- CH3OH* → CH3O* + H* on EtCp-precovered Ru(0001) (1.9 EtCp/nm²), cell cross-section 1.59 nm^2: RPBE//rev-vdW-DF2 (remark: any barrier to entering the layer is left out) ETS relative to the gas-phase reactant 1.13 eV